Computed values

| formula | symmetry | case | method | remark | result |
|---|---|---|---|---|---|
| Nb6WPt | I4/mmm | (100) slab, film thickness 4.6 Å | HSE06 | - | density of states within about 0.2 eV of the Fermi level 0.853 states/eV per atom |
| VPt8 | - | (110)-oriented slab, thickness of about 12 Å, with substitution of the outermost Pt by Ni | r2SCAN | doubtful | density of states within about 0.2 eV of the Fermi level 0.898 states/eV per atom; spin polarisation near the Fermi level -50.62 %; largest spin moment on one atom 0.818 μB |
| YCoRuGe2 | I-4m2 | - | rMGGAC | - | density of states within about 0.2 eV of the Fermi level 0.403 states/eV per atom |
| MnCo4Ni4 | - | (100)-oriented slab, slab thickness of about 11 Å, indexed in the ordered cell, Ni atoms nearest the surface replaced with Pt | HSE06 | - | density of states within about 0.2 eV of the Fermi level 0.212 states/eV per atom; spin polarisation near the Fermi level -3.80 %; largest spin moment on one atom 3.990 μB |